First-principles data

Rb2MgGeCl6 (Fm-3m) by r2SCAN+rVV10 shifted to the HSE06 gap -> onset of direct absorption at 10 per μm 4.46 eV, direct absorption at 589 nm 0.00 per μm, efficiency of an ideal solar cell 0.5 μm thick by direct absorption 0.0 %